Calculated properties

According to G0W0 from r2SCAN, IrBO3 (R-3c) (start: r²SCAN) has a minimum direct gap from r²SCAN-based G₀W₀ of 3.48 eV and a lowest direct bandgap relative to the fundamental bandgap (one-shot GW from r2SCAN) of 0.00 eV.

At the r2SCAN+rVV10 level, the (0001) Ag2ZrI6 surface (No. 148) shows a surface energy of 0.12 J/m².

At the r2SCAN meta-GGA level, interstitial H in Ca3Pd13 (Im-3m) shows a single-atom hydrogen binding energy in the host of 0.41 eV, a partial atomic volume of a single added H atom of 2.7 Å^3 and a ΔM_tot of the cell on adding one H atom of 0.00 μ_B.

At the DFT (PBE) level, La6InN3 (No. 38) shows an E_f of -0.92 eV per atom.